{"formula": "wurtzite AlN", "case": "(Ge_Al–Hᵢ) defect complex, charge +1, spin 1/2, about Cs symmetry, nucleus: Al with 4 N at 1.87 to 1.92 Å, 4.04 Å from the atom with the most spin, mean of 2 alike", "xc": "PBEsol on HSE06 geometries", "remark": "this charge is never the stable one", "quadrupole coupling eQVzz/h of ²⁷Al [MHz]": 3.75, "net spin on the atom (in its Voronoi cell) [electrons]": 0.009}